DFT results

harmonic transition-state theory on optB88-vdW//rev-vdW-DF2 gives the breakup of surface-bound CH3OH into adsorbed CH3 and OH fragments on the (110) face of molybdenum already carrying 1.7 C6H6 per square nanometer (1.75 nm² cell) (remark: the same calculation in rev-vdW-DF2 missed its lab check on clean surfaces' barriers; the program warned about an electronic state; any barrier to entering the layer is left out) a common logarithm of the reaction probability per surface collision from the gas phase at 300 °C, layer blocking not included of -3.1.
DFT (r2SCAN) predicts that polar orthorhombic HfO2 (space group 29) with cation-site Gd at 6.25% and compensating O vacancies on 1.56% of the O sublattice ((111) film at +2% biaxial strain, one quasi-random Hf30Gd2O63 cell, uniform polarization reversal with the polar and spacer layers swapping roles) (remark: not checked against measurements) has an energy of the switched state relative to the initial state, with the dopant sites unchanged of 9.6 meV per formula unit and a half the switched polarization along c of 39.6 μC/cm2.
PBE0-D3(BJ)//ωB97X-D3(BJ) predicts that the gas-phase protolysis MoHCp(CO)3 + N2H4 → Mo(NH2NH)Cp(CO)3 + H2 (remark: the same calculation in ωB97M-V missed its lab check on transition metals' reaction enthalpies) has a reaction enthalpy ΔHr (298 K) of 84.1 kJ/mol.
harmonic transition-state theory on RPBE//rev-vdW-DF2 gives the reaction NiCl2* → NiCl* + Cl* on Ni/Si-terminated NiSi(111) precovered with 7.8 Ni per nm² (1.16 nm² cell) (remark: the barrier may be too high, as the path starts above the reactants' lowest state; the saddle has no imaginary mode on a rigid slab) a log10 of the backward rate constant in site⁻¹ s⁻¹ at 300 °C and unit coverages of 7.7 and a log10 of the reaction probability per gas-surface collision at 300 °C of 0.0.